ωB97X-D3(BJ) predicts that the gas-phase ligand exchange VOCl3 + SiH2Cl2 → VH(O)Cl2 + SiHCl3 has a new V–H bond length in the first product of 1.59 Å, a MBO(V–H) for the new bond in the first product of 0.93, a charge on V in the first product from Hirshfeld population analysis of 0.46 e, a r(Si–Cl) for the bond formed in the second product of 2.03 Å, a Mayer bond order of the second product's new silicon–chlorine bond of 1.22 and a Hirshfeld charge on Si in the second product of 0.35 e.